Calculated properties

crystal & space group & system & theory & remark & result \\
\hline
AlO6ScY2(11-20) surface & P-6m2 & thickness t = 7.0 Å & HSE03 & - & calculated E_gap 4.33 eV \\
Pb4SSeSnTe3 & Imm2 & - & DFT-PBE & doubtful & hole effective mass (harmonic mean over directions) 0.122 m0 \\
AsGa3PSb(11-20) surface & P3m1 & thickness t = 8.1 Å & DFT-PBEsol & - & electron affinity χ 4.07 eV \\
ordered W0.5Mo0.5N(11-20) surface & P3m1 & thickness t = 8.7 Å & DFT-PBEsol & - & E_surf 1.53 J m⁻² \\